Calculations on orthorhombic Rh3GeBi2 (space group Cmc21, #36) with MACE-MPA-0 (machine-learned potential) yield a lowest ω_opt(Γ) (< 0 if imaginary) of 51.82 1/cm. With PET-OMAD-S (machine-learned potential), we obtain for Ga3AlP2Sb2 (space group P3m1) a lowest ω_opt(Γ) (< 0 if imaginary) of 38.19 1/cm. With DFT (PBEsol), we obtain for trigonal ScAl5N6 (space group P31m, #157) a lowest ω_opt(Γ) (< 0 if imaginary) of 222.1 1/cm. Calculations on rhombohedral PtNi2Sn4 (space group R-3m, #166) with DFT (PBEsol) yield a lowest ω_opt(Γ) (< 0 if imaginary) of 71.29 1/cm.